Simulation summary

Sn₅InIr₄TiSc₄Li₅ in I4̄, #82
functional: DFT (r2SCAN)
E_form: -0.71 eV atom⁻¹

Rb2Ba2Mg7Ga4F24 in P-3m1
functional: DFT (r2SCAN)
calculated smallest direct band-gap energy Eg,dir: 4.80 eV

Lu2YN3 in Immm, temperature: 300, grain: 50
functional: Boltzmann equation in PET-MAD, on a structure that the potential relaxed and DFT didn't
average lattice thermal conductivity at 300 K from the Boltzmann transport equation with a machine-learned potential: 18.91 W m-1 K-1
lattice thermal conductivity along the most conductive direction at 300 K from the Boltzmann transport equation with a machine-learned potential: 21.20 W m-1 K-1
lowest directional lattice thermal conductivity at 300 K from the Boltzmann transport equation with a machine-learning interatomic potential: 17.28 W m-1 K-1
max/min LTC anisotropy at 300 K (MLIP-BTE): 1.23
average isotopically pure lattice thermal conductivity at 300 K (BTE, machine-learning potential): 18.92 W m-1 K-1
avg. phonon linewidth/frequency (300 K, BTE, ML potential): 1.30 %

Zr9S in Fddd, (111) surface
functional: DFT (r2SCAN)
work function: 3.53 eV

BiGeTe₃ in Cmc2₁, #36, temperature: 300
functional: r²SCAN+rVV10
highest principal lattice thermal conductivity (LTC) at 300 K from an r2SCAN phonon BTE calculation: 2.70 W m-1 K-1
r2SCAN-BTE orientationally averaged lattice thermal conductivity at 300 K in the isotopically pure limit: 2.02 W m-1 K-1
four-phonon scattering fraction for heat-carrying modes at 300 K from the Boltzmann transport equation with r2SCAN: 9.0 %
phonon mean free path at which the normalized cumulative κL reaches 0.5 (BTE with r2SCAN, T = 300 K): 48.7 nm
lattice thermal conductivity along the a axis at 300 K from the Boltzmann transport equation with r2SCAN: 2.51 W m-1 K-1
phonon thermal conductivity along b at 300 K from r²SCAN Boltzmann transport calculations: 2.70 W m-1 K-1

Os₄ReHf₅ in R3̄m, #166
functional: DFT-PBEsol
V/N: 16.8 Å3/atom

AlBeB₃O₇ in P4̄3m, #215
functional: DFT (r2SCAN)
E_form: -2.84 eV atom⁻¹

Ta2VO6 in P42/mnm
functional: HSEsol
calculated smallest direct band-gap energy Eg,dir: 1.47 eV
calculated energy gap including spin-orbit interaction: 1.46 eV
crystallographic density Dx: 8.30 g/cm^3
signed distance to the hull of all other phases (positive above): -41 meV atom⁻¹